Computed values

compound; symmetry; method; remark; energy of mixing from Ag3TiF7 and Na3TiF7 in the R3m structure [meV/atom]
Ag2F7NaTi; Cm; PET-MAD-S 1.6+D3(BJ) (machine-learned potential); doubtful: the cell and its end members may not have kept one structure; 0.733
AgF7Na2Ti; Cm; HSE06 hybrid DFT; doubtful: it includes the strain energy of another functional's geometry; -1.550